DFT results

Au3Pd2 (Immm)
functional: DFT-PBEsol
volume: 16.0 Å³/atom

ordered CdS0.5Se0.5 (R3m), (0001)-plane biaxial strain: -3%
functional: MS1
volume: 26.5 Å³/atom

HfPt4Se9Te (P3m1), (0001)-plane biaxial strain: +1.6%
functional: GFN1-xTB (tight binding)
remark: doubtful: it relaxed to a cell whose proportions differ from the given one's by over 8%
volume: 20.2 Å³/atom

AsBeHMg (P3m1)
functional: DFT (r2SCAN)
volume: 13.0 Å³/atom

AuCd-type NbPt, under uniaxial strain of +1.6% in the [001] direction
functional: optB86b-vdW
volume: 16.3 Å³/atom

Nb2CuCS2 (P3m1), -1% biaxial strain in the (11-20) plane
functional: r2SCAN+SOC
volume: 14.5 Å³/atom

BaBrHS (P63mc)
functional: DFT (r2SCAN)
volume: 29.9 Å³/atom

Au2BaSeSiTe3 (Cm)
functional: hybrid DFT (HSE06)
volume: 30.6 Å³/atom

KMg4SbBi2 (P4/mmm), +0.8% uniaxial strain along [001]
functional: TM
volume: 30.3 Å³/atom

AgAu2CoIn2 (P-4m2)
functional: r2SCAN+rVV10
remark: not the ground state
volume: 20.6 Å³/atom

As2Ga4InSb3 (Imm2), (001)-plane biaxial strain: -1%
functional: DFT (r2SCAN)
volume: 27.2 Å³/atom

AgAuLaPd (R3m)
functional: mBEEF
volume: 22.2 Å³/atom

Cd3S3TeZn (P3m1)
functional: DFT-PBEsol
volume: 25.4 Å³/atom

ordered Ga0.25Al0.75N (P-4m2)
functional: DFT (r2SCAN)
volume: 10.7 Å³/atom

In4Mo (Im-3m)
functional: WC
volume: 25.5 Å³/atom

F8InPt2 (C2/m), (010)-plane biaxial strain: +2%
functional: r2SCAN+SOC
volume: 15.8 Å³/atom